First-principles data

intermetallic Ba2Zn3Al4Sn [P-4m2] / DFT (r2SCAN) / interband ε2 (0.5 eV) 59 / interband ε2 (0.75 eV) 37 / interband ε2 (1 eV) 20 / interband ε2 (1.25 eV) 17 / interband ε2 (1.5 eV) 21 / interband ε2 (2 eV) 25
nickel copper arsenide (NiCuAs) [P4/nmm] / DFT (r2SCAN) / electrons per atom (filled shells, Ni 3d) 8.9 / band centre from the Fermi level (filled shells, Ni 3d) -2.19 eV / electrons per atom (filled shells, Cu 3d) 9.7 / band centre from the Fermi level (filled shells, Cu 3d) -3.03 eV / electrons per atom (filled shells, As 4s) 1.7 / band centre from the Fermi level (filled shells, As 4s) -11.92 eV